DFT results

[r2SCAN+rVV10] AlGa3Se3S (space group P3m1, #156), Cl substitutional on Se (site 6 of 6), 1-in-18 replacement (remark: doubtful): net spin moment of the cell = 0.125 μB, largest spin moment on one atom = 0.011 μB
[r²SCAN] ZnCu2La3 (space group P4/mmm, #123), (110)-oriented surface, film 7.7 angstroms in thickness: calculated band gap = 0.0 eV
[GGA-PBEsol] InSb2S4F, ultrathin sheet: ionization energy = 6.0 eV
[GGA-PBEsol] WBa3O6 (space group C2/m, #12), (010)-oriented surface, film 6.1 angstroms in thickness: surface energy = 0.6 J/m2